Simulation summary

compound & symmetry & method & volume-specific absorption cross-section σ$_{abs}$/V of a small sphere in H₂O (400–700 nm) [μm²/μm³] & volume-specific absorption cross-section σ$_{abs}$/V of a small sphere in H₂O (700–1350 nm) [μm²/μm³] \\
\hline
A15 V3Pd & Pm-3n & r2SCAN & 11 & 2.7 \\
Cr$_{2}$O$_{3}$F & Imma & r²SCAN+U & 5.7 & 11 \\